N12-SX predicts that BaAu2F12 [P-4m2] has a calculated VBM–CBM gap of 4.26 eV. HSE06 gives HfSi4C4Sn [Cm] (-1.5% biaxial strain in the (001) plane) a calculated VBM–CBM gap of 0.00 eV. HSE06 predicts that TbNiBi [F-43m] has a calculated VBM–CBM gap of 0.27 eV. r²SCAN gives YScNb3C4 [Cm] (+2.4% biaxial strain in the (001) plane, other dimensions held) a calculated VBM–CBM gap of 0.00 eV.